Calculated properties

Within r2SCAN, ZnS (P63mc, no. 186) (P = 2.5 GPa) is found to have an average electron effective mass of 0.20 m₀. In the lab, ZnS (hexagonal (C6v)) at ambient pressure shows an electron mass of 0.28 m_e (single crystal).
Within r2SCAN+rVV10, KMgBiI6 (P312, no. 149) (+1.5% (0001) biaxial strain, out-of-plane dimension fixed) is found to have an average electron effective mass of 0.97 m₀.
C4H4I2CdN2 (C2/c) was studied in r2SCAN+D3(BJ), where its average electron effective mass equals 1.85 m₀.
Ba2Sc2O5 (C2/m, no. 12) was studied in LDA, where its average electron effective mass equals 0.96 m₀.
Within BEEF-vdW, In2AlGaSe6 (P1, no. 1) ([001] axis strained by +2.25%, remaining dimensions unchanged) is found to have an average electron effective mass of 0.18 m₀.
Cd2Be2SeTe3 (P3m1, no. 156) was studied in PBEsol, where its average electron effective mass equals 0.14 m₀.
ScZrNO2 (I212121, no. 24) was studied in HSE06, where its average electron effective mass equals 0.56 m₀.
In5AlP5As (P3m1, no. 156) was studied in r2SCAN, where its average electron effective mass equals 0.09 m₀.
Within GLLB-SC, KLiNb2S6 (R3) (+3% biaxial strain in the (10-10) plane, other dimensions held) (remark: doubtful) is found to have an average electron effective mass of 1.34 m₀.
Within rVV10, C14H8S6 (P21/c) (at 2 GPa) is found to have an average electron effective mass of 1.82 m₀.
BaAl2PbO6 (R-3, no. 148) was studied in PBEsol, where its average electron effective mass equals 0.47 m₀.
Within r2SCAN, Rb2ZnSnTe4 (I-42m, no. 121) (uniaxial strain ε = -1% along [001]) is found to have an average electron effective mass of 0.35 m₀.
Pt2PN3 (P21, no. 4) was studied in PBEsol (remark: doubtful: the gap is so narrow that the bands may be inverted), where its average electron effective mass equals 0.27 m₀.
Within rVV10, C4H3Cl2NS (P21/c, no. 14) (P = 3 GPa) is found to have an average electron effective mass of 1.31 m₀.
PbZrO3 (P21/m, no. 11) (uniaxial strain ε = -2.4% along [010]) was studied in PBEsol (remark: doubtful), where its average electron effective mass equals 0.58 m₀.
GeHfO3 (Pm-3m, no. 221) (P = 12 GPa) was studied in PBEsol, where its average electron effective mass equals 0.26 m₀.
K4HgP2 (R-3m, no. 166) was studied in r2SCAN, where its average electron effective mass equals 0.31 m₀.
Within r2SCAN, BaAl2GeO6 (R-3, no. 148) is found to have an average electron effective mass of 0.56 m₀.
AlCuS2 (R-3m) was studied in PBEsol, where its average electron effective mass equals 0.38 m₀. In the lab, AlCuS2 (I-42d) shows an electron mass of 0.12 m_e (single crystal, exciton reflectivity analysis).
P4SO6 (P21/c, no. 14) was studied in PBEsol+D3(BJ), where its average electron effective mass equals 1.49 m₀.
CaO (Pm-3m) was studied in PBEsol, where its average electron effective mass equals 0.58 m₀. In experiments on CaO (phase not stated), the electron mass is 0.5 m_e (700 K, Hall mobility).
SiIBr2 (C2/m, no. 12) was studied in LDA, where its average electron effective mass equals 1.05 m₀.
C2H6Cl5SeTa (Cmc21) (-2% biaxial strain in the (001) plane) was studied in rVV10 (remark: doubtful), where its average electron effective mass equals 4.07 m₀.
NaZn2AlSe4 (P1, no. 1) was studied in N12, where its average electron effective mass equals 0.15 m₀.
Within PBEsol, Al2SnS (I-42d, no. 122) is found to have an average electron effective mass of 0.30 m₀.
SrHOBr (P63mc, no. 186) was studied in PBEsol+D3, where its average electron effective mass equals 0.34 m₀.
Within r2SCAN+rVV10, C10H6Ga2F4N4 (C2/m, no. 12) (uniaxial strain ε = -1.5% along [001]) (remark: doubtful) is found to have an average electron effective mass of 3.30 m₀.
Within rVV10, C10H5Cl2NO2 (P-1, no. 2) (P = 1 GPa) (remark: doubtful) is found to have an average electron effective mass of 5.38 m₀.
GeH8 (I-4m2, no. 119) (P = 1 GPa) was studied in HSE06+D3, where its average electron effective mass equals 1.15 m₀.
LiBiSi2O6 (R3, no. 146) was studied in SOGGA, where its average electron effective mass equals 0.31 m₀.
RaAgSCl (P4/nmm, no. 129) was studied in r2SCAN, where its average electron effective mass equals 0.28 m₀.
K2SnBr6 (Fm-3m, no. 225) (in the K2SnCl6 lattice) was studied in PBEsol, where its average electron effective mass equals 0.19 m₀.